Calculated properties

[r2SCAN] ordered ZnS0.5Te0.5 (space group P3m1): a-axis lattice constant = 4.072 angstrom, lattice constant c = 26.69 angstrom
[HSE06] lithium iron bromide Li2FeBr4 (space group Cmmm), neutral bromine vacancy defect (4-fold site), supercell of 28 atoms: calculated highest occupied to lowest unoccupied eigenvalue gap = 0.205 eV, total spin moment per cell = 15 Bohr magnetons, largest on-site spin moment = 3.556 Bohr magnetons
[r2SCAN] hexagonal InGaO3 (space group P63/mmc), Ta substituting for Ga, 1 in 6: a-axis lattice constant = 3.379 angstrom, lattice constant c = 12.13 angstrom, volumetric strain based on volume per atom = 4.234 %
[PBEsol] full-Heusler Ga2IrLi, tin atom occupying a gallium lattice site, 1 in every 16 substituted: a-axis lattice constant = 6.054 angstrom, ⟨d⟩ from the doped site to its 8 NNs = 2.687 angstrom, volumetric strain based on volume per atom = 1.835 %
[r2SCAN] magnesium cadmium mercury telluride Mg2Cd3HgTe6 (space group P-4m2), neutral tellurium vacancy defect (site 2 of 3), relative to the pure elements, supercell of 24 atoms: defect formation enthalpy ΔH_f = 3.1 eV
[PBEsol] rhodium silver telluride RhAgTe4 (space group P2/m): calculated energy band gap = 0.0 eV
[r2SCAN] Ag2Br2Cl3Cs3 (space group I4/mmm): hole effective mass (harmonic mean over directions) = 0.998 m0
[r²SCAN+SOC] intermetallic La2Pd2Au3 (001) surface (space group C2/m), 6.7-Å-thick slab: surface energy per unit area = 1.2 J/m²
[HSE06] alpha-Cu3V2O8 (space group P-1), Bi substituting for Cu (4-fold site), 1 in 6 (remark: doubtful: it includes the strain energy of another functional's geometry): ΔE_sub = 0.5 eV
[PBEsol] ordered Ba0.75Ca0.25 (110) surface (space group P4/mmm), 13.5-Å-thick slab: vacuum work function = 2.5 eV
[HSE12] cobalt molybdenum phosphide CoMoP2 (space group P6_3/mmc), (11-20) facet, 8.2-Å-thick slab (remark: doubtful: it includes the strain energy of another functional's geometry): surface energy per unit area = 2.8 J/m²
[BEEF-vdW] ordered Cs0.5Rb0.5TlI2 (space group P2/m), indium atom occupying a thallium lattice site (site 1 of 2), 1 in every 8 substituted (remark: doubtful: it includes the strain energy of another functional's geometry): ΔE_sub = 0.4 eV
[r2SCAN] γ-Nb4N3 (space group I4/mmm), Y substituting for Nb (5-fold site), 1 in 20: a-axis lattice constant = 4.424 angstrom, lattice constant c = 8.640 angstrom, ⟨d⟩ from the doped site to its 5 NNs = 2.294 angstrom, volumetric strain based on volume per atom = 1.587 %
[HSE06] ruthenium palladium phosphide RuPdP (space group F-43m), (110) facet, 3.9-Å-thick slab: calculated energy band gap = 0.0 eV
[PBEsol] CrGeO4 (space group I4_1md): calculated energy band gap = 0.0 eV
[PET-OMat-S (machine-learned potential)] platinum palladium germanide Pt4Pd5Ge4 (space group I4/m), (101) facet, 7.4-Å-thick slab: surface energy per unit area = 0.9 J/m²
[LDA] barium magnesium bismuth fluoride BaMgBiF (space group P4/nmm) (remark: doubtful: it includes the strain energy of another functional's geometry): ΔE_f = -2.0 eV per atom
[HSE06] Cl2HNa (space group Pnnm): calculated energy band gap = 6.9 eV
[HISS] C3Si8Sn3 (space group Cm), neutral silicon vacancy defect (site 3 of 8), supercell of 42 atoms: N(E) within ~0.4 eV of E_F = 0.172 states/eV per atom
[v2-sregTM] intermetallic SrIr2In2 (space group Fmmm): N(E) within ~0.4 eV of E_F = 0.505 states/eV per atom
[PBEsol] MgHgZn3Te5 (space group Cm), neutral Mg-on-Zn antisite (site 3 of 3), 30-atom cell, from the pure elements: defect formation enthalpy ΔH_f = -0.8 eV
[OFR2] Ti2N (space group P-3m1), Se substituting for N, 1 in 9 (remark: doubtful: it includes the strain energy of another functional's geometry): ΔE_sub = 4.2 eV
[PBEsol] intermetallic Ru2CoNi2Al3 (space group R3m), neutral nickel-on-cobalt antisite, relative to the pure elements, supercell of 32 atoms: defect formation enthalpy ΔH_f = -0.3 eV
[vdW-DF3-opt2] intermetallic Mg2Y3Ag (space group P4/mmm), neutral silver vacancy defect, relative to the pure elements, supercell of 24 atoms (remark: doubtful: it includes the strain energy of another functional's geometry): defect formation enthalpy ΔH_f = 1.7 eV
[r2SCAN] C3NTi2V2 (space group R-3m), iron atom occupying a vanadium lattice site, 1 in every 8 substituted: N(E) within ~0.4 eV of E_F = 0.376 states/eV per atom
[r2SCAN] CNTa2 (space group Cmc2_1), sulfur atom occupying a nitrogen lattice site, 1 in every 8 substituted: N(E) within ~0.4 eV of E_F = 0.476 states/eV per atom
[HSE06] Ba2FO3Y (100) surface (space group P4/nmm), 10.8-Å-thick slab: electron affinity (EA) = 0.8 eV
[LDA] GeSiCSn (space group Cm), Ga substituting for Si (site 3 of 3), 8.33% Ga: N(E) within ~0.4 eV of E_F = 0.103 states/eV per atom
[r2SCAN] intermetallic AuCu7Sn8 (space group P-3m1), neutral copper vacancy defect (site 2 of 4), relative to the pure elements, supercell of 48 atoms: defect formation enthalpy ΔH_f = 0.5 eV
[LDA] Zr3Al2 (space group P42/mnm), (100) surface, 15.2 Å film (remark: doubtful: it includes the strain energy of another functional's geometry): surface energy per unit area = 2.1 J/m²
[HSE06] AsPSr2Zn (110) surface (space group Cmc2_1), 16.3-Å-thick slab: electron affinity (EA) = 1.7 eV
[HSE06] AsP2Y4 (space group P2_1/m), neutral arsenic-on-phosphorus antisite, relative to the pure elements, supercell of 28 atoms (remark: doubtful: it includes the strain energy of another functional's geometry): defect formation enthalpy ΔH_f = 0.2 eV